* orthorhombic AsCoSn [Pmn2_1]: r2SCAN+rVV10 enthalpy of formation -0.09 eV/atom
* triclinic Ca3O25V10 [P1]: r2SCAN+U enthalpy of formation -2.60 eV/atom
* cubic VW3 [Fm-3m]: GGA-PBEsol enthalpy of formation -0.09 eV/atom
* monoclinic Be7Cd8Ge16P32Sn [C2], no spin: r2SCANh enthalpy of formation -0.17 eV/atom
* orthorhombic Fe2Ir [Cmcm]: r²SCAN enthalpy of formation -0.16 eV/atom
* cubic Al3N4Ti [Pm-3m]: GGA-PBEsol enthalpy of formation -1.35 eV/atom
* monoclinic C2HfN4Zr5 [C2/m], no spin: r²SCAN enthalpy of formation -1.67 eV/atom
* AsCNb2 MAX phase: r2SCAN+rVV10 enthalpy of formation -0.78 eV/atom
* orthorhombic Cu4Ge4Sc3 [Immm]: r2SCAN+rVV10 enthalpy of formation -0.63 eV/atom
* monoclinic SiTe4Y5 [C2/m]: r2SCAN+rVV10 enthalpy of formation -1.52 eV/atom
* orthorhombic NZnZr2 [Cmcm]: GGA-PBEsol enthalpy of formation -1.15 eV/atom
* tetragonal Ca2CoOsSi2 [P-4m2]: r²SCAN enthalpy of formation -0.52 eV/atom
* hexagonal AlPtZr [P-62m]: r²SCAN enthalpy of formation -1.14 eV/atom
* orthorhombic N2Si6Ta9Zr [Amm2], no spin: r²SCAN enthalpy of formation -0.81 eV/atom
* monoclinic CHf8O24Sr8 [Pm], no spin: r²SCAN enthalpy of formation -3.42 eV/atom
* trigonal Au2Ga2Zn [P-3m1]: r²SCAN enthalpy of formation -0.17 eV/atom
* SiSe15O32 [Cm]: HSE06+D3 enthalpy of formation -0.75 eV/atom
* hexagonal IrSnU [P-62m]: r²SCAN enthalpy of formation -0.66 eV/atom
* B2 CaCd [Pm-3m]: r²SCAN enthalpy of formation -0.38 eV/atom
* tetragonal AcGaN [P4/nmm]: r²SCAN enthalpy of formation -0.90 eV/atom
* rhombohedral Bi2Se4Sn [R-3m]: r²SCAN enthalpy of formation -0.43 eV/atom
* rhombohedral O13Ti8 [R-3]: r2SCAN+U enthalpy of formation -3.17 eV/atom
* cubic BaSr3 [Pm-3m]: GGA-PBEsol enthalpy of formation 0.01 eV/atom
* trigonal Bi2Pb5S8 [P-3m1]: r²SCAN enthalpy of formation -0.57 eV/atom
* trigonal Ba3IrNiO9Ru [P-3m1]: r²SCAN enthalpy of formation -1.98 eV/atom
* monoclinic Ba2F10Mg3 [C2/m]: r²SCAN enthalpy of formation -3.99 eV/atom
* trigonal As4GeTe7 [P-3m1]: r2SCAN+rVV10 enthalpy of formation 0.00 eV/atom
* cubic Bi3Pd [Im-3]: r²SCAN enthalpy of formation -0.13 eV/atom
* GaV2O5 [P-1]: r2SCAN+U enthalpy of formation -2.40 eV/atom
* orthorhombic Ga3La2Sn3 [Pmmm]: r²SCAN enthalpy of formation -0.54 eV/atom
* cubic Hf3Ru4Ta [Im-3m]: r²SCAN enthalpy of formation -0.73 eV/atom
* monoclinic Ni2TaTe3 [P2_1/m]: r2SCAN+rVV10 enthalpy of formation -0.37 eV/atom